DFT results

* gas-phase SiF3⁺ production via e⁻ + SiF3(SH) → SiF3⁺ + SH + 2e⁻: B2GP-PLYP-D3(BJ)//ωB97X-D3(BJ) (remark: not checked against measurements) minimum energy thermochemically required for the reaction at 0 K 13.16 eV
* am-In2O3, In atom (neighbours O at 2.12, 2.13, 2.17, 2.19, 2.20 and 2.36 Å; nearest metal In at 3.22 Å; 3.09 Å from the defect) at interstitial H (charge +1; as a hydroxyl; nearest metals In at 2.5 Å, In at 2.6 Å, In at 2.9 Å, In at 3.1 Å and In at 3.3 Å): LAK on r²SCAN geometries (remark: such values missed their lab check, which had only other elements; a learned potential made the glass; the structure isn't a minimum in HSE06) ¹¹⁵In NQCC (C_Q) 176 MHz, quadrupole asymmetry parameter η 0.28
* Cl–Ar pair (neutral atoms, isolated), lowest electronic state found, relative to the separate atoms: scalar-relativistic MP2 (remark: not checked against measurements) two-body interaction energy at 3 Å separation 0.009 eV
* amorphous Si3N4 with surface densities of 4.3 NH2 and 4.3 NH per nm², reaction [C11H19O2]* + HfCl4 → Cl* + [C11H19O2]HfCl3 at a full inhibitor layer of 2,2,6,6-tetramethyl-3,5-heptanedione (enol) (bound by Hthd + NH2* → C11H19O2* + NH3; 1.7 per nm²), less one molecule per cell,, 1.16 nm² cell: r²SCAN+rVV10 (remark: one patch of a glass that a learned potential made; the reference layer relaxed to a lower form; the slab has a lower form) transition-state Bader charge of the reacting Si atom 3.13 e, transition-state Bader charge of the reacting O atom -1.39 e, transition-state Bader charge of the reacting Hf atom 2.55 e, transition-state Bader charge of the reacting Cl atom -0.71 e
* amorphous TiO2 with 4.1×10¹⁴ OH/cm², bis(ethylcyclopentadienyl)ruthenium adsorbed on a full inhibitor layer of butylphosphonic acid (bound by BuPO3H2 + OH* → PC4H10O3* + H2O; 3.4 per nm²), 1.46 nm² cell: r²SCAN+rVV10 (remark: not checked against measurements; one patch of a glass that a learned potential made) energy of molecular adsorption, with negative values meaning bound -0.89 eV
* LuNi2 Laves phase, r2SCAN structure: HSE06 + Boltzmann transport with a constant relaxation time (remark: the same calculation in r2SCAN missed its lab check on Hall coefficients for a constant mean free path) ordinary Hall coefficient R0 in the weak-field limit at 295 K (negative for electron-like carriers) 3.77 ×10⁻¹⁰ m³/C
* elementary step cyclo[C(C(C)(CH3))CHCHC(CO)CHCH]* -> cyclo[C(C(C)(CH3))CHCHC(C)CHCH]* + O* on the Ru(10-11) surface: RPBE//rev-vdW-DF2 (remark: not checked against measurements) reaction energy relative to isolated adsorbed species, without coadsorbate interactions -0.48 eV
* wurtzite BeO, B at the Be position (BBe), in its lowest form at each charge: r²SCAN (remark: not checked against measurements) lowest principal elastic dipole moment at charge -1 and EF = Ev (positive sign: defect expands the lattice) 1.1 eV, intermediate principal value of the elastic dipole tensor (positive = expansive) for charge state -1, Fermi level at the VBM 4.6 eV, largest principal value of the elastic dipole tensor in charge state -1 with the Fermi level at the VBM (positive for lattice expansion) 17.2 eV